Computed values

Within HSE06, Ar_i in inverse spinel Zn2SnO4 (space group P4_122) is found to have a d_min(Ar–O), q = 0 of 2.31 Å.